Task: estimate the ωB97M-V/SMD//B3LYP-D4 result for the second intermediate in the aqueous cleavage of the Si-Ge bond of Si(GeH3)(OH)2-GeH3 (a cluster model of SiGe) by water (3 further explicit waters, in pure water, associative path; at this point: with the bond broken and a new group on the center).
Answer: intrinsic atomic orbital charge on the leaving Ge -0.29 e